Computed values

With PBEsol (partly with r2SCAN force constants) + T-matrix and Boltzmann transport, we obtain for Te at a substitutional site in diamond (C) (defect charge +1, spin moment 1 μ_B, 1×10²⁰ defects per cm³, phonon-electron scattering not included) (remark: the same calculation in r2SCAN missed its lab check on dopants that give free carriers; leaves out scattering by the defect's spin or reorientation; from a small supercell, whose images affect the defect strongly) a mean defect-induced phonon scattering rate at 4 THz of 300 ns⁻¹, a mean defect-induced phonon scattering rate at 6 THz of 390 ns⁻¹, a mean defect-induced phonon scattering rate at 8 THz of 120 ns⁻¹, a mean defect-induced phonon scattering rate at 12 THz of 120 ns⁻¹, a mean defect-induced phonon scattering rate at 16 THz of 160 ns⁻¹ and a mean defect-induced phonon scattering rate at 24 THz of 140 ns⁻¹.
Calculations on Pt at the Zn position in ZnO (1E20 defects/cm3, defect charge -1 e, 1 unpaired e⁻, Pt relaxed away from the ideal site, free-carrier scattering not included) with PBEsol (partly with r2SCAN force constants) + T-matrix and Boltzmann transport (remark: the same calculation in r2SCAN missed its lab check on dopants that give free carriers; the defect's scattering is probably a little low; leaves out scattering by the defect's spin or reorientation; the longest shear waves are probably too slow) yield a mean defect-induced phonon scattering rate at 0.5 THz of 0.37 ns⁻¹ and a mean defect-induced phonon scattering rate at 1 THz of 160 ns⁻¹.
Calculations on Be at the Ga position in ZnInGaO₄ [R3m] (ordered model, q = +1, n_def = 1×10²⁰ cm⁻³, without phonon-carrier scattering) with HSE06 (partly with r2SCAN force constants) + T-matrix and Boltzmann transport (remark: the same calculation in r2SCAN missed its lab check on dopants that give free carriers; the defect's scattering is probably a little low; the real, disordered material conducts heat much less well) yield a mean defect-induced phonon scattering rate at 0.5 THz of 0.030 ns⁻¹, a mean defect-induced phonon scattering rate at 1 THz of 0.48 ns⁻¹, a mean defect-induced phonon scattering rate at 1.5 THz of 3.3 ns⁻¹, a mean defect-induced phonon scattering rate at 2 THz of 42 ns⁻¹, a mean defect-induced phonon scattering rate at 3 THz of 71 ns⁻¹ and a mean defect-induced phonon scattering rate at 4 THz of 76 ns⁻¹.
With PBEsol (partly with r2SCAN force constants) + T-matrix and Boltzmann transport, we obtain for Co at a substitutional site in Ge (neutral charge state, 1 unpaired electron, defect concentration 1 × 10²⁰ cm⁻³) (remark: the same calculation in r2SCAN missed its lab check; leaves out scattering by the defect's spin or reorientation; from a small supercell, whose images affect the defect strongly; the host's gap nearly or wholly closes in this functional; sensitive to a small gap between the defect's levels) a mean defect-induced phonon scattering rate at 0.5 THz of 0.18 ns⁻¹, a mean defect-induced phonon scattering rate at 1 THz of 3.9 ns⁻¹, a mean defect-induced phonon scattering rate at 1.5 THz of 60 ns⁻¹, a mean defect-induced phonon scattering rate at 2 THz of 65 ns⁻¹, a mean defect-induced phonon scattering rate at 3 THz of 71 ns⁻¹ and a mean defect-induced phonon scattering rate at 4 THz of 7.0 ns⁻¹.
With PBEsol (partly with r2SCAN force constants) + T-matrix and Boltzmann transport, we obtain for Er on In's site in bixbyite In2O3 [Ia-3] (C2-symmetric In site, charge +2, no free-carrier scattering, 1e20 defects/cm³) (remark: the same calculation in r2SCAN missed its lab check on dopants that give free carriers; the defect's scattering is probably a little low) a mean defect-induced phonon scattering rate at 0.5 THz of 0.097 ns⁻¹, a mean defect-induced phonon scattering rate at 1 THz of 1.5 ns⁻¹, a mean defect-induced phonon scattering rate at 1.5 THz of 8.8 ns⁻¹, a mean defect-induced phonon scattering rate at 2 THz of 37 ns⁻¹, a mean defect-induced phonon scattering rate at 3 THz of 100 ns⁻¹ and a mean defect-induced phonon scattering rate at 4 THz of 86 ns⁻¹.